| Crystal | Symmetry | Method | Result |
|---|---|---|---|
| KV2Br6 | #12 | r2SCAN+U+rVV10 | incompressibility 20 GPa |
| La2RuRh4B4 | Fmmm | DFT-r2SCAN | ε″ (interband, 3 eV) 14; ε″ (interband, 5 eV) 9.0 |
| La6CoBr10 | #2 | r2SCAN+rVV10 | ΔHf -1.85 eV atom⁻¹ |
| Li4Mn3Fe3Sb2O16 | #1 | r2SCAN+U | V/N 10.5 Å3/atom |